* BaSrFe4Se8 in #83: TM (remark: not the ground state; doubtful: it includes the strain energy of another functional's geometry) E_mix (ref. BaFe2Se4 and SrFe2Se4, both I4/m) -21.91 meV per atom